## rutile SnO2 (P42/mnm)
a photovoltaic cell's simulation (drift-diffusion, with HSE06's gap and AMSET on r²SCAN's bands) results
PCE under a 405 nm laser: 2.5 %
FF (laser, λ = 405 nm): 61 %
zero-bias spectral responsivity (SR) at a laser wavelength of 405 nm: 19 mA/W
PV cell open circuit voltage under laser light (λ = 405 nm): 2.15 V